Simulation summary

Task: estimate the HSE06 result for hydrogen interstitial (H_i) in amorphous In-Si oxide with In:Si = 14:1 (mean over 3 sites with 1 In around the site) (remark: a learned potential made the glass; not checked against measurements; in r2SCAN it would probably ionise first at some sites).
Answer: minimum single-hop migration barrier of H among metal sites, q = -1 0.78 eV

Q: What does r²SCAN give for (111) cleavage through a layer of substitutional Sn on Ir sites in Ir (space group Fm-3m, no. 225) (3.91 Sn per nm² or 1 per 4 primitive cells of the plane, neutral cell, cut between atomic planes 2.22 Å apart)?
A: The cohesive stress at a rigid separation of 0.25 Å is 31.3 GPa, the cohesive stress at a rigid separation of 0.45 Å is 35.7 GPa, the cohesive stress at a rigid separation of 0.65 Å is 32.4 GPa, the cohesive stress at a rigid separation of 0.9 Å is 25.3 GPa, the cohesive stress at a rigid separation of 1.4 Å is 12.9 GPa and the cohesive stress at a rigid separation of 2.2 Å is 3.70 GPa.

Task: estimate the r2SCAN-D4/SMD//B3LYP-D4 result for the aqueous oxidation of the Ge-Ge bond of GeH(GeH3)2-GeH3 (a cluster model of germanium) by H2O2 with F⁻ (3 further explicit waters, etchant at 1 mol/L, its parts already together, one-step oxidation) (remark: this method missed its lab check).
Answer: Gibbs free energy of the reactant complex relative to the separated reactants at 25 °C 20.0 kJ/mol, transition-state Gibbs free energy relative to separated reactants, formation of 2 Ge-O bonds with Ge-Ge and O-O cleavage and H transfer at 25 °C 122.8 kJ/mol and ΔG of the product complex vs. separated reactants (25 °C) -305.4 kJ/mol

Q: What does harmonic transition-state theory on optB88-vdW//rev-vdW-DF2 give for the dissociation of SiBrI2* into SiBrI* and I* on the Si-terminated HfSi(210) surface (lattice parameters b < c < a) (remark: the same calculation in rev-vdW-DF2 missed its lab check on barriers)?
A: The decadic logarithm of the forward rate coefficient in s⁻¹ at 200 °C is 12.0, the decadic logarithm of the forward rate coefficient in s⁻¹ at 300 °C is 12.1, the decadic logarithm of the forward rate coefficient in s⁻¹ at 400 °C is 12.2 and the lg(k_rev/s⁻¹) at 300 °C, site-normalised, unit coverages is 8.8.